{"compound": "InGaZnO₄", "space_group": "P2/m, monoclinic", "system": "gallium–vacancy complex (GaZn–VO), cation-ordered cell, O site with 3 In + 1 Zn neighbours and average bond length 2.12 Å, M = 0 μB at charge +3, M = 1 μB at charge +2", "method": "HISS", "remark": "one charge is never the lowest (negative U); the pair isn't bound at some charges", "mass-weighted displacement ΔQ between charge states +3 and +2 [amu^½ Å]": 3.81, "largest shift in atomic position between the relaxed +3 and +2 charge states [Å]": 0.18}